M06-SX run on lead sulfide (PbS) [P2_1/m], on the lattice of SnS finished: theoretical VBM–CBM gap = 1.43 eV [experiment: unstrained PbS (NaCl type, Fm-3m): band gap = 0.42 eV]
HSE06 run on USn [R-3m], +1.6% uniaxial strain along [0001] (remark: doubtful: it relaxed to a cell whose proportions differ from the given one's by over 8%) finished: theoretical VBM–CBM gap = 0.00 eV